monoclinic Ho₂CuB₄O₁₀ (space group #14) was studied in r2SCAN, where its bulk modulus equals 208 GPa.
rhombohedral CsK₃Zn₄Cl₁₂ (space group #155) was studied in r2SCAN+rVV10, where its Cl 3p PDOS per atom integrated over occupied states equals 5.7 and its band center ε_3p − E_VBM of occupied Cl states equals -0.81 eV.
cubic CuAl₂S₄ (space group #227) was studied in r2SCAN, where its DOS at EF equals 0.53 per eV per atom.
monoclinic C₁₈H₁₅IO₂S (space group #4) was studied in r2SCAN+rVV10, where its Bader partial charge averaged over C sites equals 0.07 e, its Bader partial charge averaged over H sites equals 0.06 e, its Bader partial charge averaged over O sites equals -1.20 e, its Bader partial charge averaged over S sites equals 0.22 e and its Bader partial charge averaged over I sites equals 0.11 e.
Within r2SCAN, tetragonal TaNb₂Ru (space group #123) is found to have an Im ε_inter at ħω = 0.5 eV of 81, an Im ε_inter at ħω = 0.75 eV of 67, an Im ε_inter at ħω = 1 eV of 54, an Im ε_inter at ħω = 1.25 eV of 47, an Im ε_inter at ħω = 1.5 eV of 48 and an Im ε_inter at ħω = 2 eV of 47.
Ir2FeAl (space group P4/mmm) was studied in r2SCAN, where its DOS at EF equals 0.27 per eV per atom.
triclinic RbNa₅Be₈O₁₁ (space group #2) was studied in r2SCAN, where its second-order elastic constant C24 equals -2.2 GPa, its second-order elastic constant C25 equals -3.4 GPa, its second-order elastic constant C26 equals -2.2 GPa, its second-order elastic constant C34 equals -7.9 GPa, its second-order elastic constant C35 equals -4.3 GPa and its second-order elastic constant C36 equals 2.1 GPa.
NbCuZn (space group I4mm) was studied in r2SCAN, where its real part of the dielectric function at 633 nm equals 0.92 and its optical dielectric constant (imaginary part, 633 nm) equals 10.
monoclinic Sr₃Zn₂Ga₄ (space group #12) was studied in r2SCAN, where its formation energy per atom equals -0.47 eV/atom.
rhombohedral Ba₃As₂S₈ (space group #166) was studied in r2SCAN+rVV10, where its Ba 5p PDOS per atom integrated over occupied states equals 6.0, its band center ε_5p − E_VBM of occupied Ba states equals -12.22 eV, its As 4s PDOS per atom integrated over occupied states equals 1.4, its band center ε_4s − E_VBM of occupied As states equals -13.12 eV, its As 4p PDOS per atom integrated over occupied states equals 2.7 and its S 3p PDOS per atom integrated over occupied states equals 4.9.
Within r2SCAN, orthorhombic NaCuZrSe₂S (space group #63) is found to have a volume of 21.1 Å³ per atom.
Within r2SCAN, tetragonal CaNi₄Si₂ (space group #136) is found to have a Ni 3d PDOS per atom integrated over occupied states of 8.9, an EF-referenced center of mass of the occupied Ni 3d partial DOS of -2.19 eV, a Si 3p PDOS per atom integrated over occupied states of 3.2 and an EF-referenced center of mass of the occupied Si 3p partial DOS of -3.82 eV.